First-principles data

SnSiGeC₃ (Cm, #8)
functional: GGA-PBEsol
remark: doubtful
electron effective mass: 0.31 m_e

MoSeS (C2/m, #12), ultrathin sheet, 2 layers
functional: PBE+D3(BJ)
remark: doubtful
electron effective mass: 0.74 m_e